Crystal  Symmetry  System  Method  Average DOS within approximately ±0.4 eV of the Fermi level [states/eV per atom]
hafnium titanium nitride HfTi₆N₇  #139  point defect S_N (site 3 of 4), x_S = 14.3%  PBEsol  0.380
intermetallic LiCu₃In₂  #164  -  PBEsol  0.375